Calculated properties

According to r2SCAN+rVV10, tetrakis(dimethylamido)hafnium adsorbed on a full inhibitor layer of diethyl disulfide (bound by Et2S2 → 2 C2H5S*; 2.5 per nm²), less one molecule per cell, on clean (0001) facet of Ru (1.57 nm² cell) has a closest Hf···S contact, Hf of the molecule to S of an inhibitor of 3.16 Å, a shortest distance from the molecule's Hf to the surface's Ru of 3.36 Å, a shortest distance from the molecule's N to the surface's Ru of 2.19 Å, a precursor Hf height relative to the top of the undisturbed layer (highest heavy atom) of -0.8 Å and a q_Bader of the adsorbed molecule of 0.01 e.